Within DD-r2SCAN, a defect pair of a Mg-for-Ga substitution and a Be-for-Ga substitution in hexagonal GaN (spin magnetic moments of 1 and 0 μB in charge states +1 and 0, respectively) (remark: one charge is never the lowest (negative U); the spin is unsure) is found to have a transition level above valence band (+1/0) of 0.68 eV and a transition level below conduction band (+1/0) of 3.01 eV.
Within optB88-vdW//rev-vdW-DF2, the reaction SiH2Cl2* → SiH2Cl* + Cl* on Si-terminated MnP-type RhSi(011) (axes b < a < c) precovered with 8.8 Cl per nm² (slab area 1.58 × 10⁻¹⁴ cm² per cell) (remark: the same calculation in rev-vdW-DF2 missed its lab check on clean surfaces' barriers) is found to have an activation barrier from the adsorbed reactant of 1.80 eV and an energy of the transition state relative to the gas-phase reactant of 1.36 eV.
the aqueous conversion of [Y(C2H3O2)(OH)(H2O)5]⁺ (distorted dodecahedral, singlet, ligand bound by 2 carboxyl O) to [Y(C2H3O2)(OH)(H2O)4]⁺ (pentagonal bipyramidal, singlet, ligand bound by 2 carboxyl O) (balanced by liquid water; ligand, in any protonation state: acetate) was studied in r2SCAN-D4/SMD//B3LYP-D4 with no outer waters (remark: not checked against measurements), where its standard Gibbs energy change at 25 °C equals -3.8 kJ/mol.
interstitial H near the interface of amorphous Al2O3 on SnO(001) (on the a-Al2O3 side, 4.9 Å from interface 2, bonds: 1 O at charge +1, 2 Al at charge -1) was studied in TASK (remark: one site in one model; one charge is only metastable; its depth differs with its charge; the same calculation in HSE06 missed its lab check), where its transition level above valence band of SnO (+1/-1) equals -0.13 eV and its transition level above valence band of SnO (0/-1) equals -1.63 eV.
Within RPBE, diffusion of the pair of substitutional W and a vacancy on Al sites in bulk CsCl-type IrAl (remark: not checked against measurements) is found to have a migration barrier of 3.60 eV.
the Si–Si bond of the Si cluster SiH2F–SiH3 oxidized by aqueous H2O2 in the presence of F⁻ (3 more explicit waters, c(etchant) = 1 mol/L, etchant preassembled, oxidation in multiple steps) was studied in DLPNO-CCSD(T)/CBS//B3LYP-D4 plus ωB97M-V/SMD solvation (remark: this method missed its lab check), where its Gibbs energy of the reactant complex relative to the separated reactants (25 °C) equals 19.2 kJ/mol, its Gibbs energy of the intermediate relative to the separated reactants (adduct, 25 °C) equals 20.2 kJ/mol, its Gibbs energy of the second transition state relative to the separated reactants (Si-O forms, Si-Si breaks, O-O breaks and 2 H transfers, 25 °C) equals 44.6 kJ/mol and its Gibbs energy of the product complex relative to the separated reactants (25 °C) equals -554.3 kJ/mol.
Within RPBE on r2SCAN geometries, Sc on Ta's site in Ta2C in P-3m1 (rich limits set by the pure elements or spontaneous vacancies, ignoring other compounds) (remark: not checked against measurements) is found to have a solution energy (Ta-rich, Sc from bulk Sc) of 0.55 eV and a solution energy (C-rich, Sc from bulk Sc) of -0.44 eV.
Pd on Sc's site in ScAl7N8 in Cm (an ordered alloy) was studied in DD-RSH-CAM, where its distance from the Pd atom to its nearest neighbour, N (charge 0) equals 2.06 Å, its displacement of the Pd atom from the lattice site (charge 0) equals 0.05 Å, its distance from the Pd atom to its nearest neighbour, N (charge -1) equals 2.11 Å, its displacement of the Pd atom from the lattice site (charge -1) equals 0.07 Å, its distance from the Pd atom to its nearest neighbour, N (charge -2) equals 2.15 Å and its displacement of the Pd atom from the lattice site (charge -2) equals 0.34 Å.
Within ωB97M-V/SMD//B3LYP-D4, W–N bond cleavage in WO2(OH)-NHWO2OH (a cluster model of an oxidized tungsten nitride surface) by HF in aqueous solution (3 added explicit waters, c(etchant) = 1 mol/L, via initial addition of the new group to the metal) (remark: this method missed its lab check; the change with temperature is unreliable; the metal has fewer neighbors than in many solids, so may react far more easily than its film; the metal may hold too few waters; ωB97M-V's barriers on metals are below measured ones; forms with a further bridge, which can be much lower, were left out) is found to have a Gibbs energy barrier at 80 °C (largest rise from the reactants or any minimum reached first) of 7.2 kJ/mol and a log10 of the Eyring rate per bond in s⁻¹ (80 °C, 1 mol/L of etchant) of 11.8.
the reaction Si2H6* → 2 SiH3* on Co/Si-terminated CoSi(100) precovered with 0.6 iPr-dad per nm² (1.56 nm² cell, iPr-dad: 1,4-diisopropyl-1,4-diazabutadiene) was studied in harmonic transition-state theory on rev-vdW-DF2 (remark: this method missed its lab check on clean surfaces' barriers; it may split as it lands), where its log10 of the forward rate constant in s⁻¹ (200 °C) equals 4.0, its log10 of the forward rate constant in s⁻¹ (300 °C) equals 5.5 and its log10 of the forward rate constant in s⁻¹ (400 °C) equals 6.5.
Within HSE06, a defect pair of a Zr-for-Hf substitution and a Nb-for-Hf substitution in monoclinic HfO2 in P2_1/c (charge 0, spin 1/2, about C1 symmetry, nucleus: O with 1 Nb at 2.00 Å and 2 Hf at 2.07 to 2.13 Å, 2.0 Å from the atom with the most spin) is found to have an isotropic ¹⁷O hyperfine coupling a of 4.03 MHz, an axial ¹⁷O hyperfine coupling b (A∥ = a + 2b) of -3.78 MHz, a net spin on the atom (in its Voronoi cell) of 0.028 electrons, a net s spin on the atom (in its PAW sphere) of -0.001 electrons and a net p spin on the atom (in its PAW sphere) of 0.002 electrons.
a short-circuited W(110)/HfO2(001)/W(110) capacitor with a polar Pca2_1 film (8 cation planes thick, bcc W strained to fit the film, abrupt single-domain model, polarization counted from cubic fluorite, with 1/2 O removed and 1/2 N added for each outermost cation at its top interface) was studied in TASK on r2SCAN+rVV10 geometries (remark: not checked against measurements), where its difference between the polarities in the two interfaces' mean electron barrier (polarized up minus down) equals -0.60 eV.
A Ga atom (bonded to 4 O; to 5 O without the defect; 2.45 Å from the defect) at an O vacancy (charge +2; the missing O was bonded to 3 Ga and 1 Zn; nearest metals Ga at 2.4 Å, Ga at 2.4 Å, Ga at 2.5 Å, Zn at 2.7 Å and Zn at 3.0 Å) in a-Ga-Zn-O (cation ratio Ga:Zn = 2:1) was studied in r²SCAN (remark: such values missed their lab check; a learned potential made the glass; includes a lasting rearrangement of the glass), where its quadrupole coupling C_Q of ⁷¹Ga equals 15.1 MHz and its field-gradient asymmetry η equals 0.65.
Within r2SCAN+rVV10, the etch step COF2(g) → COF (on 1 Ge) + F (on 1 Ge) (COF2 breaking its C-F bond) on unpassivated (100) surface of germanium with p(2×2)-ordered asymmetric dimers (simulation box with 1.28 nm² in-plane area) (remark: the path starts from an adduct; the saddle covers only a later part of the step) is found to have a zero-point correction to the activation barrier (from the adsorbed state) of -0.03 eV.
The Ni interstitial in hafnon (HfSiO4) (most stable configuration on the diffusion path) was studied in PBEsol (remark: not checked against measurements), where its lowest principal value of the elastic dipole (positive if it expands the crystal) (charge 0) equals 5.4 eV, its middle principal value of the elastic dipole (positive if it expands the crystal) (charge 0) equals 11.1 eV and its highest principal value of the elastic dipole (positive if it expands the crystal) (charge 0) equals 11.1 eV.
The reaction N-H* + VCl4 → N-VCl3* + HCl (first ligand exchange) on NH2/NH-terminated β-Si3N4(0001) (6.0 NH2 nm⁻², 6.0 NH nm⁻²) (slab model with a 1.50 nm² lateral cell) was studied in rev-vdW-DF2//r2SCAN+rVV10 (remark: r2SCAN+rVV10 missed its lab check on barriers; a lower path may exist), where its activation barrier (from the adsorbed state) equals 0.95 eV, its transition-state energy (relative to the separated reactants) equals 0.14 eV and its overall barrier (largest rise from any state to a later one, desorption included) equals 0.95 eV.
Within PBEsol ΔSCF on r2SCAN+rVV10 geometries, a surface Mg atom (bonded to 5 O, and to N of the adsorbate; 0.1 Å above the adsorbate-free surface's top heavy atom) beside intact adsorbed SiH3(NMe2) on bare MgO(100) (coverage 0.71 per nm²) (remark: its lab check passed, but had no case like this) is found to have a core-level Mg 2p3/2 binding-energy shift (relative to the substrate's own line) of 0.61 eV.
Within HSE06 ΔSCF on r2SCAN+rVV10 geometries, a C atom (in C9H24HfN3O3; bonded to 3 H and N; one of 3 alike) of the adsorbed product of the step O-Hf(NEtMe)3* + O3 → O-Hf(NEtMe)2(NMeCHMe-OOOH)* (earlier: Hf(NEtMe)4 binds at O-H and loses NEtMe as HNEtMe) on silanol-terminated SiO2 (α-cristobalite, (101) face) with 4.9 single ≡Si–OH sites per nm² (areal coverage of 0.61 per square nanometer) (remark: not checked against measurements; the product may have lower forms) is found to have a core-level C 1s binding-energy shift (relative to C bonded to 3 H and N in gaseous Hf(NEtMe)4, a mean over 4 such atoms) of 0.00 eV.
Within r²SCAN, Mg at the Σ7 (0001) twist grain boundary in hcp Ru (ground-state solute position, one solute per 1.33 nm² of boundary) is found to have a shortest Mg-Ru distance from the solute of 2.61 Å, a Bader charge of the Mg solute of 1.59 e and a Voronoi volume of the Mg solute of 14.7 Å³.
a suspended 6-cation-layer-thick TiO2 membrane cut parallel to the (101) plane of anatase (I41/amd) (2×1 cell, bare, doped with 1 N for O and 1 F for O per 39 Å² cell, dopants in the outermost cation layer) was studied in r2SCAN+rVV10 (remark: not checked against measurements), where its mean change on doping in the bond vectors of cation layer 1 (counted from the face near the dopants) equals 0.10 Å, its mean change on doping in the bond vectors of cation layer 2 (counted from the face near the dopants) equals 0.06 Å, its mean change on doping in the bond vectors of cation layer 3 (counted from the face near the dopants) equals 0.03 Å, its mean change on doping in the bond vectors of cation layer 4 (counted from the face near the dopants) equals 0.01 Å, its mean change on doping in the bond vectors of cation layer 5 (counted from the face near the dopants) equals 0.01 Å and its mean change on doping in the bond vectors of cation layer 6 (counted from the face near the dopants) equals 0.00 Å.
The etch reaction CuBr(s) + HCl(g) → CuCl(g) + HBr(g) of bulk CuBr in F-43m was studied in r2SCAN+rVV10, where its overall reaction energy per atom removed equals 2.87 eV.
InGaZnO4 (R3m) with Pb on 11.1% of the Zn sites (1.4×10²¹ cm⁻³) (crystal with Ga and Zn in separate layers, periodic array of neutral dopants, at the undoped r2SCAN lattice, no spin-orbit coupling) was studied in r²SCAN (remark: not checked against measurements), where its theoretical band gap of the undoped host equals 1.749 eV and its theoretical gap between the doped cell's filled and empty bands (at the sampled k-points) equals 1.078 eV.
perovskite BaTiO3:Nd,Al (3 Nd_Ba + 3 Al_Ti per 8 f.u.) (SQS, no configurational averaging, zero stress, space group: P1, pseudocubic axes: a ≤ b ≤ c) was studied in LDA (remark: not checked against measurements; includes local shifts around the defects), where its mean polar displacement of Ti along a equals 0.019 Å, its mean polar displacement of Ti along b equals 0.004 Å and its mean polar displacement of Ti along c equals 0.026 Å.
TiI4 adsorbed on Al-terminated γ-TiAl(110) precovered with 6.6 C2H5 per nm² (slab area 1.37 × 10⁻¹⁴ cm² per cell) was studied in rev-vdW-DF2 (remark: this method missed its lab check on clean surfaces; the surface itself rearranges; the program warned about an electronic state; may include a further rebuilding of the surface; it binds differently on the clean surface), where its change in adsorption energy from the clean surface (positive if weaker) equals 0.34 eV.
A defect pair of a missing As atom and a Be-for-Ga substitution in zinc-blende GaAs in F-43m (charge +1, spin 1/2, about Cs symmetry, nucleus: Ga with 3 As at 2.45 to 2.46 Å, with the most spin) was studied in HSE06 (remark: this charge is never the stable one), where its net spin on the atom (in its Voronoi cell) equals 0.416 electrons, its net s spin on the atom (in its PAW sphere) equals 0.060 electrons, its net p spin on the atom (in its PAW sphere) equals 0.178 electrons and its net d spin on the atom (in its PAW sphere) equals 0.001 electrons.
Si-C bond oxidation by H2SO5(aq) (low-k organosilicate, cluster model Si(OH)F2-CH3) (3 more explicit waters, c(etchant) = 1 mol/L, etchant preassembled, oxidation in multiple steps) was studied in PBE0-D3(BJ)/SMD//B3LYP-D4 (remark: this method missed its lab check; the change with temperature is unreliable; B3LYP-D4 and ωB97M-V disagree, so the saddle may be misplaced), where its log10 of the Eyring rate per bond in s⁻¹ (80 °C, 1 mol/L of preassociated etchant) equals -6.9 and its log10 of the Eyring rate per bond in s⁻¹ (130 °C, 1 mol/L of preassociated etchant) equals -5.6.
A defect pair of a Zr-for-Y substitution and a F-for-O substitution in C-type Y2O3 (ground-state structure at each charge state q) was studied in r²SCAN (remark: not checked against measurements), where its transition level above valence band (0/-1) equals 4.49 eV, its pressure coefficient of the transition level's height above the valence band (0/-1) equals 18 meV/GPa and its pressure coefficient of the transition level's depth below the conduction band (0/-1) equals 9 meV/GPa.
One Kr atom in vitreous InGaZnO4 was studied in rev-vdW-DF2 on r2SCAN+rVV10 geometries (remark: not checked against measurements; a learned potential made the glass; in some cells a lower path may be missing, or the gas only turns or shifts at the saddle, or one of the path's saddles is unconfirmed, so the barrier may be too low), where its barrier to permeation (highest point of the easiest path through the glass, relative to the free gas, median over 5 cells) equals 4.98 eV.
Cr on Al's site in α-Al2O3 in R-3c (charge -2, spin 5/2, about C3 symmetry, nucleus: O with 3 Al at 1.78 to 1.87 Å, 2.5 Å from the atom with the most spin, mean of 3 alike) was studied in HSE06, where its net p spin on the atom (in its PAW sphere) equals 0.016 electrons.
Within HSE06, a missing B atom in BN in F-43m (spin magnetic moments of 3 and 2 μB in charge states 0 and -1, respectively) is found to have a transition level above valence band (0/-1) of 2.24 eV and a transition level below conduction band (0/-1) of 3.55 eV.
Within r²SCAN, S on C's site next to S on C's site in 4H-SiC in P63mc (4H polytype, charge 0, on the C site with 4 Si at 1.89 Å and the C site with 4 Si at 1.88 to 1.90 Å, atom: Si with 2 C at 1.81 Å, 2 S at 2.12 to 2.54 Å and 2 Si at 2.43 to 2.44 Å, 2.1 Å from the defect) is found to have a Bader charge of Si (ground state) of 1.91 e and a change in the Bader charge of Si (from the perfect crystal) of -0.82 e.
Within HISS, interstitial O in amorphous In-Zn oxide (In:Zn = 1:1) (at a site where it rests at charge 0 as a peroxide ion, with O bonded to In at 2.19 Å, In at 2.23 Å, In at 2.30 Å, and O bonded to Zn at 1.99 Å, In at 2.27 Å) (remark: a learned potential made the glass; not checked against measurements, and a related check on crystals missed; a single hole may be bound too weakly; one site in one model; includes a lasting rearrangement of the glass) is found to have a transition level above valence band (-1/-2) of 0.86 eV.